Simulation summary

[PBE0-D4//rev-vdW-DF2] solid Fe(tBu-amd)2, molecular crystal, space group Aea2, 2 formula units per primitive cell (remark: the same calculation in rev-vdW-DF2 missed its lab check on differences between like compounds): static-lattice sublimation energy = 109.1 kJ/mol, Δ_subH at 298 K = 103.4 kJ/mol, ΔE_disp (D4 part of the static sublimation energy) = 135.1 kJ/mol
[rev-vdW-DF2] solid phase of Mn(CO)5Cl, orthorhombic molecular crystal, Pnma (No. 62), Z = 4 (remark: this method missed its lab check on differences between like compounds; this functional's sublimation energies depend on the pseudopotentials): static-lattice sublimation energy = 81.9 kJ/mol, Δ_subH at 298 K = 77.0 kJ/mol, E_coh (relative to isolated molecules at the in-crystal geometry) = 85.1 kJ/mol, monomer relaxation energy E(optimized) − E(crystal geometry) = -3.2 kJ/mol
[PBE0-D4//rev-vdW-DF2] solid C8H28N8Si (SMILES CN(C)N[Si](NN(C)C)(NN(C)C)NN(C)C), molecular crystal, space group P2/c, Z = 4 in the primitive cell (remark: the same calculation in rev-vdW-DF2 missed its lab check on differences between like compounds): static-lattice sublimation energy = 106.4 kJ/mol, heat of sublimation at 298 K (approximated as static energy − 2RT) = 101.4 kJ/mol, ΔE_disp (D4 part of the static sublimation energy) = 105.5 kJ/mol
[PBE0-D4//rev-vdW-DF2] solid Ga(C13H35N3Si3)Cl (C13H35N3Si3 has SMILES C[Si](C)(C)[N-]CCN(CC[N-][Si](C)(C)C)[Si](C)(C)C), molecular solid, P21/c, 4 f.u. per primitive cell, assumed isostructural with the aluminum analogue (remark: the same calculation in rev-vdW-DF2 missed its lab check on differences between like compounds): static-lattice sublimation energy = 121.0 kJ/mol, heat of sublimation at 298 K (approximated as static energy − 2RT) = 116.1 kJ/mol, ΔE_disp (D4 part of the static sublimation energy) = 129.0 kJ/mol